Computed values

compound, symmetry, case, method, remark, result
ordered Sr0.5Ca0.5O, Pnma, -, SevenNet-0 (machine-learned potential), -, lowest optical phonon at the zone centre (negative if imaginary) 25.80 cm⁻¹
AlIn2P3, Cm, -, DFT-PBEsol, -, volume 20 Å³ per atom
HgMn3Te4, R3m, -, AM05, not the ground state, magnetic moment 1.9 μB per atom
Sr2ZnTe2F2, P-4m2, +1.2% biaxial strain in the (100) plane, r2SCAN+D3(BJ), -, computed band gap 2.1 eV